DFT results

Formula	System	Theory	Remark	Distance from Ru to its nearest bonded Al neighbour [Å]	Longest Ru–Al bond length [Å]	Minimum Ru–Ru bond length [Å]	Longest Ru-Ru bond distance [Å]	Surface–adsorbate Ru–Cl bond length [Å]
pristine RuAl (110) facet	surface Ru atom (bonded to 6 Al and 4 Ru, and to Cl of the adsorbate; 0.1 Å above the adsorbate-free surface's top heavy atom; one of 2 alike) beside intact adsorbed SOCl2, coverage 1.00 per nm²	r²SCAN+rVV10	partly dissociated, with a bond stretched by over 18%; at best metastable, as a reacted form is lower	2.53	2.64	2.92	3.11	2.39